Simulation summary

Within DFT (r2SCAN), the (102) face of chalcopyrite ZnGeAs<sub>2</sub> is found to have an E<sub>surf</sub> of 0.7 J/m2. The (023) face of Ta<sub>2</sub>NiRhBe<sub>2</sub> [Cmcm, no. 63] (nonmagnetic calculation) was studied in DFT (r2SCAN), where its work function equals 4.2 eV. Zn8Ga4TaSb3N16 [P1] was studied in HSEsol, where its E<sub>form</sub> equals -0.3 eV atom⁻¹. La3SbN [R-3m] was studied in DFT (r2SCAN), where its bulk modulus B equals 64 GPa.